Simulation summary

* KMg2BiTe [Pnma]: HSE06+D3 calculated minimum vertical gap between the valence and conduction bands 1.67 eV, density ρ 4.80 g/cc
* KLaTeSe [R3m]: HSE06 calculated minimum vertical gap between the valence and conduction bands 2.92 eV, calculated energy gap including spin-orbit interaction 2.12 eV
* Y2BiGaO7 [Imma]: HSE06 calculated minimum vertical gap between the valence and conduction bands 2.35 eV
* Fe2(SeO4)3 [R-3]: r2SCAN+U calculated minimum vertical gap between the valence and conduction bands 2.83 eV
* Be2BPN4 [C2221]: r²SCAN calculated minimum vertical gap between the valence and conduction bands 5.54 eV
* HgCd(SH)SCl [P21/m]: HSE06+D3 calculated minimum vertical gap between the valence and conduction bands 2.23 eV, calculated energy gap including spin-orbit interaction 2.22 eV, density ρ 5.10 g/cc, decomposition energy ΔEd (compound minus competing phases) 46 meV per atom
* Co3(BO3)2 kotoite: r²SCAN calculated minimum vertical gap between the valence and conduction bands 1.51 eV
* CsLiHfTeS2 [Cmcm], non-spin-polarized: r2SCAN+rVV10 calculated minimum vertical gap between the valence and conduction bands 0.57 eV
* Sc4Hf3O12 [P-1]: HSE06 calculated minimum vertical gap between the valence and conduction bands 6.08 eV
* Gd3BiO6 [R-3m]: HSE06 calculated minimum vertical gap between the valence and conduction bands 1.25 eV
* KLiGe2O5 [P21/c]: HSE06 calculated minimum vertical gap between the valence and conduction bands 5.13 eV, calculated energy gap including spin-orbit interaction 5.13 eV, density ρ 3.43 g/cc, decomposition energy ΔEd (compound minus competing phases) 11 meV per atom
* SrZr(PO4)2 [P-1]: HSE06 calculated minimum vertical gap between the valence and conduction bands 6.16 eV
* lead-tin yellow type I (Pb2SnO4) [P42/mbc]: HSE06 calculated minimum vertical gap between the valence and conduction bands 3.32 eV, calculated energy gap including spin-orbit interaction 3.12 eV, density ρ 8.01 g/cc, decomposition energy ΔEd (compound minus competing phases) -18 meV per atom
* Ca9Sc2O12 [P-3m1]: HSE06 calculated minimum vertical gap between the valence and conduction bands 5.45 eV, density ρ 3.35 g/cc, decomposition energy ΔEd (compound minus competing phases) 24 meV per atom
* ZnTaSbO6 [P42nm]: HSE06 calculated minimum vertical gap between the valence and conduction bands 4.37 eV, density ρ 7.48 g/cc, decomposition energy ΔEd (compound minus competing phases) 12 meV per atom
* TmCuZn2O4 [P-3m1]: HSE06 (remark: 4f levels left out) calculated minimum vertical gap between the valence and conduction bands 3.53 eV